Calculated properties

DFT (PBEsol) predicts that Ce3Co2Zn2 (C2/m) (at 6 GPa) has a density of states within about 0.2 eV of the Fermi level of 1.510 states/eV per atom.
DFT (r2SCAN) predicts that Lu6IrTeSe (P-62c, #190) has a formation energy of -0.93 eV/atom.
MS-B86bl predicts that BaSrScTiO6 (F-43m, #216) has a formation energy of -2.91 eV/atom.
hybrid DFT (HSE06) gives AgAu2Al3In (Amm2, #38) (constrained to the AgCu2Al3In lattice) a calculated band gap of 0.00 eV.
DFT (r2SCAN) gives a two-dimensional structure of ZrSnS2Se2 (-0.5% equibiaxial in-plane strain) a mean distance to the nearest neighbour of 2.598 Å, a height between the outermost atoms of 3.213 Å, a shortest distance from S to its first shell of neighbours of 2.534 Å and a longest distance from S to its first shell of neighbours of 2.685 Å.
HSEsol gives W2Ru7Co (P3m1, #156) a net magnetic moment of 0.16 μB/atom.
DFT (PBEsol) predicts that AuSbO2 (R-3m) has a shear modulus (Hill average) of 14.87 GPa, a Young's modulus (Hill average) of 42.67 GPa, an elastic constant C11 of 128.6 GPa, an elastic constant C12 of 75.81 GPa, an elastic constant C13 of 106.4 GPa and an elastic constant C33 of 209.0 GPa.
DFT (LDA) predicts that Ca2NiZn2 (Immm, #71) has a density of states within about 0.2 eV of the Fermi level of 0.672 states/eV per atom.
DFT (PBEsol) predicts that Fe7Mn3 (P3m1, #156) has a volume of 9.9 Å³/atom.
DFT (PBEsol) gives TiSi3O8 (P2/m, #10) (+1.5% (001) biaxial strain, out-of-plane dimension fixed) a hole mass (harmonic mean over directions) of 1.538 m_e, an energy relative to the unstrained cell of 7.641 meV/atom and a mean in-plane stress, positive in tension of 9.558 GPa.
GAM predicts that B6PAs3Sb2 (P3m1) has a lowest optical phonon at the zone centre (negative if imaginary) of 75.50 cm⁻¹.
DFT (PBEsol) gives PbCdSe2 (Pmc2_1, #26) a lowest optical phonon at the zone centre (negative if imaginary) of 10.85 cm⁻¹, an onset of strong absorption (10 per μm) of 2.038 eV, a reflectance at 589 nm of 37.70 %, a refractive index at 589 nm of 4.075, an extinction coefficient at 589 nm of 0.639 and a refractive index at 193 nm of 1.402.